Computed values

Calculations on Cs2 F13 Mn4 in No. 1 with PBE yield a volumetric mass density of 3.67 g/cc, a decomposition energy (negative if stable) of 29 meV per atom and a cohesive energy (E_coh) of 4.23 eV/atom.
With r2SCAN, we obtain for B7 Re1 W1 in No. 164 a volumetric mass density of 9.89 g/cc, a decomposition energy (negative if stable) of 19 meV per atom, a cohesive energy (E_coh) of 6.81 eV/atom and a density of states at the Fermi level of 0.10 per eV per atom.
Calculations on ScMn4Al8 in I4/mmm with r2SCAN yield a volumetric mass density of 4.10 g/cc, a decomposition energy (negative if stable) of 17 meV per atom, a cohesive energy (E_coh) of 3.86 eV/atom and a density of states at the Fermi level of 0.28 per eV per atom.
With r2SCAN, we obtain for Mg1 N2 Ti1 in No. 141 (no spin) a volumetric mass density of 4.29 g/cc and a cohesive energy (E_coh) of 5.52 eV/atom.
Calculations on Au1 Br1 Te1 in No. 14 with r2SCAN+D4 yield a volumetric mass density of 7.61 g/cc and a decomposition energy (negative if stable) of -20 meV per atom.
With PBE+U, we obtain for Fe1 O6 Ru1 Sr2 in No. 12 a volumetric mass density of 5.73 g/cc.
Calculations on Ca7 Gd2 O10 in No. 166 with r2SCAN yield a volumetric mass density of 4.51 g/cc, a decomposition energy (negative if stable) of 79 meV per atom and a cohesive energy (E_coh) of 5.96 eV/atom.
With r2SCAN+D3, we obtain for MgHfS3 in R-3 a volumetric mass density of 4.84 g/cc and a decomposition energy (negative if stable) of 34 meV per atom.
With r2SCAN, we obtain for HfZrTi4 in P6mm a volumetric mass density of 6.68 g/cc, a decomposition energy (negative if stable) of 35 meV per atom, a cohesive energy (E_coh) of 5.11 eV/atom and a density of states at the Fermi level of 0.74 per eV per atom.
With r2SCAN, we obtain for Mg5 Mn2 O8 in No. 71 a volumetric mass density of 3.98 g/cc, a decomposition energy (negative if stable) of 29 meV per atom and a cohesive energy (E_coh) of 5.18 eV/atom.
Calculations on Li3BiF6 in P-1 with r2SCAN yield a volumetric mass density of 5.54 g/cc, a decomposition energy (negative if stable) of 54 meV per atom and a cohesive energy (E_coh) of 4.12 eV/atom.
Calculations on Br2 Cl2 Ti1 V1 in No. 13 with r2SCAN+rVV10 yield a volumetric mass density of 3.91 g/cc, a decomposition energy (negative if stable) of 129 meV per atom and a cohesive energy (E_coh) of 4.02 eV/atom.
Calculations on Pt1 Sc2 in No. 140 with PBE yield a volumetric mass density of 7.56 g/cc, a cohesive energy (E_coh) of 5.46 eV/atom and a density of states at the Fermi level of 1.69 per eV per atom.
Calculations on Sr2ScPaO6 in I4/m with r2SCAN yield a volumetric mass density of 6.22 g/cc, a decomposition energy (negative if stable) of -59 meV per atom and a cohesive energy (E_coh) of 6.73 eV/atom.
With r2SCAN+U, we obtain for Mn1 Ni1 O6 U1 in No. 149 a volumetric mass density of 7.59 g/cc.
With r2SCAN, we obtain for Be1 Na2 O12 Si5 in No. 5 a volumetric mass density of 2.48 g/cc, a decomposition energy (negative if stable) of 26 meV per atom and a cohesive energy (E_coh) of 6.04 eV/atom.
With r2SCAN, we obtain for Y2Rh3Si5 in C2/c a volumetric mass density of 6.40 g/cc, a decomposition energy (negative if stable) of -25 meV per atom, a cohesive energy (E_coh) of 5.82 eV/atom and a density of states at the Fermi level of 0.38 per eV per atom.
Calculations on Cl5 H1 Rb2 V2 in No. 38 with r2SCAN+U+rVV10 yield a volumetric mass density of 3.04 g/cc.
With PBE, we obtain for Ca1 H6 Y3 in No. 166 a volumetric mass density of 3.62 g/cc, a decomposition energy (negative if stable) of 50 meV per atom, a cohesive energy (E_coh) of 3.40 eV/atom and a density of states at the Fermi level of 0.40 per eV per atom.
With PBE, we obtain for Cu1 O4 V2 in No. 227 a volumetric mass density of 5.20 g/cc, a decomposition energy (negative if stable) of 167 meV per atom, a cohesive energy (E_coh) of 5.69 eV/atom and a density of states at the Fermi level of 0.75 per eV per atom.
With r2SCAN, we obtain for Co3 Mg2 Zn1 in No. 194 a volumetric mass density of 5.83 g/cc, a decomposition energy (negative if stable) of 0 meV per atom, a cohesive energy (E_coh) of 3.22 eV/atom and a density of states at the Fermi level of 0.53 per eV per atom.
Calculations on Mg1 Ni3 Sb3 Y2 in No. 44 (no spin) with r2SCAN yield a volumetric mass density of 6.72 g/cc, a cohesive energy (E_coh) of 4.27 eV/atom and a density of states at the Fermi level of 0.35 per eV per atom.
Calculations on Cd1 Li2 N2 Sr1 in No. 166 with r2SCAN yield a volumetric mass density of 4.51 g/cc, a decomposition energy (negative if stable) of 138 meV per atom and a cohesive energy (E_coh) of 2.95 eV/atom.
Calculations on Sr(ClO2)2 in Ccce with r2SCAN yield a volumetric mass density of 3.27 g/cc, a decomposition energy (negative if stable) of 300 meV per atom and a cohesive energy (E_coh) of 3.19 eV/atom. In the lab, Sr(ClO2)2 (phase not stated) shows a density of 3.23 g/cm³ (298 K).
Calculations on B1 Cs1 Se3 Sn1 in No. 2 with r2SCAN yield a volumetric mass density of 4.06 g/cc, a decomposition energy (negative if stable) of 110 meV per atom and a cohesive energy (E_coh) of 3.59 eV/atom.
Calculations on CdV2O5Cl2 in P21/m with r2SCAN+rVV10 yield a volumetric mass density of 3.62 g/cc, a decomposition energy (negative if stable) of 41 meV per atom and a cohesive energy (E_coh) of 4.94 eV/atom.
Calculations on F6 Li1 V2 in No. 163 with r2SCAN yield a volumetric mass density of 3.80 g/cc, a decomposition energy (negative if stable) of 15 meV per atom, a cohesive energy (E_coh) of 5.02 eV/atom and a density of states at the Fermi level of 0.46 per eV per atom.
With r2SCAN, we obtain for F1 Lu1 O1 in No. 166 a volumetric mass density of 9.29 g/cc, a decomposition energy (negative if stable) of 14 meV per atom and a cohesive energy (E_coh) of 6.77 eV/atom.
With r2SCAN, we obtain for CaZn2N2 in P-3m1 a volumetric mass density of 5.39 g/cc and a cohesive energy (E_coh) of 3.47 eV/atom.
With r2SCAN+U, we obtain for bracewellite (CrO(OH)) a volumetric mass density of 4.32 g/cc and a decomposition energy (negative if stable) of -11 meV per atom. Experiment gives it a density of 4.47 g/cm³ (bracewellite, single crystal).
With r2SCAN+rVV10, we obtain for F4 Na1 Ni1 in No. 14 a volumetric mass density of 3.75 g/cc and a decomposition energy (negative if stable) of 5 meV per atom.
Calculations on ZrCuAl in R-3m with r2SCAN yield a volumetric mass density of 6.15 g/cc, a cohesive energy (E_coh) of 4.79 eV/atom and a density of states at the Fermi level of 0.53 per eV per atom.